Computed values

a-In-Zn-O (cation ratio In:Zn = 5:1), O atom (bonded to 4 In; 2.80 Å from the defect) at an O vacancy (charge 0; the missing O was bonded to 2 In and 1 Zn; nearest metals In at 1.2 Å, In at 2.1 Å, Zn at 2.2 Å, Zn at 3.1 Å and In at 3.4 Å) by r2SCAN (remark: not checked against measurements; a learned potential made the glass; with the core hole its sign may differ) => initial-state O 1s binding-energy shift (relative to its element's mean in the defect-free film) 0.39 eV, initial-state O 1s binding-energy shift (relative to the same atom without the defect) 0.33 eV
a-InGaZnO (In:Ga:Zn = 2:1:3), O atom (bonded to 1 In and 2 Ga; 2.64 Å from the defect) at an O vacancy with one H 3.7 Å away (charge +1; as H on metal; the missing O was bonded to 3 In and 2 Zn; the metals nearest to the vacant site are Zn at 2.2 Å, In at 2.2 Å, In at 2.3 Å, In at 2.5 Å and Zn at 2.5 Å) by r2SCAN (remark: not checked against measurements; a learned potential made the glass; without the cell's charged background, about 0.2 eV higher per unit of positive charge; with the core hole its sign may differ) => initial-state O 1s binding-energy shift (relative to its element's mean in the defect-free film) 0.01 eV, initial-state O 1s binding-energy shift (relative to the same atom without the defect) -0.26 eV
a-Ga-Zn-O (cation ratio Ga:Zn = 5:1), O atom (bonded to 2 Ga and 1 Zn; 3.17 Å from the defect) at interstitial H (charge -1; as a hydroxyl; nearest metals Zn at 2.2 Å, Ga at 2.6 Å, Ga at 2.7 Å, Ga at 2.8 Å and Ga at 2.9 Å) by r2SCAN (remark: not checked against measurements; a learned potential made the glass; metals trap two of the electrons; includes a lasting rearrangement of the glass; without the cell's charged background, about 0.2 eV higher per unit of positive charge; with the core hole its sign may differ) => initial-state O 1s binding-energy shift (relative to its element's mean in the defect-free film) -0.10 eV, initial-state O 1s binding-energy shift (relative to the same atom without the defect) -0.13 eV
a-In-Ga-O (cation ratio In:Ga = 2:1), O atom (bonded to 3 In and 1 Ga; 3.81 Å from the defect) at an O vacancy (charge +2; the missing O was bonded to 4 In; nearest metals In at 1.8 Å, In at 2.3 Å, In at 2.5 Å, In at 2.8 Å and Ga at 3.5 Å) by r2SCAN (remark: not checked against measurements; a learned potential made the glass; includes a lasting rearrangement of the glass; without the cell's charged background, about 0.2 eV higher per unit of positive charge; with the core hole its sign may differ) => initial-state O 1s binding-energy shift (relative to its element's mean in the defect-free film) 0.48 eV, initial-state O 1s binding-energy shift (relative to the same atom without the defect) -0.15 eV
a-InGaZnO (In:Ga:Zn = 5:1:3), O atom (bonded to 1 In and 3 Zn; 3.15 Å from the defect) at an O vacancy (charge 0; the missing O was bonded to 2 In and 2 Zn; nearest metals Zn at 1.5 Å, In at 1.9 Å, In at 2.0 Å, Zn at 2.9 Å and Zn at 3.5 Å) by r2SCAN (remark: not checked against measurements; a learned potential made the glass; the structure isn't a minimum in HSE06; with the core hole its sign may differ) => initial-state O 1s binding-energy shift (relative to its element's mean in the defect-free film) -0.04 eV, initial-state O 1s binding-energy shift (relative to the same atom without the defect) -0.01 eV
a-InGaZnO (In:Ga:Zn = 2:3:1), O atom (bonded to 2 In, 1 Ga and 1 Zn; 3.53 Å from the defect) at an O vacancy with one H 2.1 Å away (charge -1; as H on metal; the missing O was bonded to 1 In and 2 Ga; the metals nearest to the vacant site are Ga at 1.6 Å, Ga at 1.6 Å, In at 2.3 Å, Ga at 3.5 Å and Ga at 3.8 Å) by r2SCAN (remark: not checked against measurements; a learned potential made the glass; metals trap two of the electrons, and in HSE06 such forms are almost never as stable as charge +1; without the cell's charged background, about 0.2 eV higher per unit of positive charge; with the core hole its sign may differ) => initial-state O 1s binding-energy shift (relative to its element's mean in the defect-free film) 0.29 eV, initial-state O 1s binding-energy shift (relative to the same atom without the defect) -0.04 eV
amorphous In-Ga-Zn oxide (In:Ga:Zn = 4:1:1), O atom (bonded to 3 In and 1 Ga; 2.97 Å from the defect) at interstitial H (charge +1; as a hydroxyl; nearest metals Ga at 2.3 Å, Ga at 2.6 Å, In at 2.7 Å, Zn at 3.2 Å and In at 3.2 Å) by r2SCAN (remark: not checked against measurements; a learned potential made the glass; without the cell's charged background, about 0.2 eV higher per unit of positive charge; with the core hole its sign may differ) => initial-state O 1s binding-energy shift (relative to its element's mean in the defect-free film) -0.27 eV, initial-state O 1s binding-energy shift (relative to the same atom without the defect) 0.07 eV
amorphous In-Ga-Zn oxide (In:Ga:Zn = 10:1:1), O atom (bonded to 3 In and 1 Ga; 2.46 Å from the defect) at an O vacancy holding two H (charge +2; as one H on metal and a hydroxyl; the missing O was bonded to 2 In and 1 Ga; nearest metals Ga at 1.8 Å, In at 2.0 Å, In at 2.3 Å, In at 3.2 Å and In at 3.5 Å) by r2SCAN (remark: not checked against measurements; a learned potential made the glass; without the cell's charged background, about 0.2 eV higher per unit of positive charge; with the core hole its sign may differ) => initial-state O 1s binding-energy shift (relative to its element's mean in the defect-free film) 0.34 eV, initial-state O 1s binding-energy shift (relative to the same atom without the defect) 0.20 eV